First-principles data

formula, case, theory, remark, kB T² d ln k_des/dT for molecular desorption at 400 °C [eV], log10 of the molecular desorption rate constant in s⁻¹ at 250 °C, log10 of the molecular desorption rate constant in s⁻¹ at 400 °C, log10 of the molecular desorption rate constant in s⁻¹ at 550 °C
bare W(110), "WF6 adsorbed on a full inhibitor layer of aniline (bound by aniline → C6H6N* + ½ H2; 2.7 per nm²), 1.48 nm² cell", transition-state theory on optB88-vdW//r2SCAN+rVV10, "not checked against measurements; the adsorbed precursor is ionized, so this holds only at about one per cell; with estimated vibrations", 1.06, 5.2, 7.5, 9.0